{"formula": "bare α-Al2O3(0001)", "case": "surface Al atom (bonded to 3 O, and to C of the adsorbate; 0.3 Å above the adsorbate-free surface's top heavy atom) beside intact adsorbed thiophene, coverage 0.73 per nm²", "xc": "PBEsol ΔSCF on r2SCAN+rVV10 geometries", "remark": "its lab check passed, but had no case like this; its calibration, in a metal, may not carry over", "Al 2p3/2 core ionization energy (relative to the vacuum level of the surface with no adsorbate, calibrated using one experimental peak) [eV]": 78.40}